{"compound": "CdInSbSe", "space_group": "R3m", "system": "electrons", "method": "r2SCAN+SOC", "remark": "The undoped crystal's own electrons and holes change the coefficient by 10 μV/K or more up to 10¹⁸ per cm³ at 300 K, up to 10¹⁹ at 600 K and up to 10¹⁹ at 900 K, and the second set's often at heavier doping and lower temperature too. Those values hang on the gap, and on giving electrons and holes the same relaxation time. r2SCAN usually makes a gap too narrow. HSE06 gives these bands a gap of 0.18 eV", "Seebeck coefficient at 300 K (doping 1e+18 per cm³) [μV/K]": -78, "Seebeck coefficient at 300 K (doping 1e+19 per cm³) [μV/K]": -60}